Simulation summary

According to HSE06, the Si interstitial in Al<sub>8</sub>SbAs<sub>7</sub> [F-43m] (alloy with an ordered atomic arrangement) has a minimum Si–Al interatomic distance in charge state +2 of 2.64 Å and a minimum Si–As interatomic distance in charge state 0 of 2.51 Å.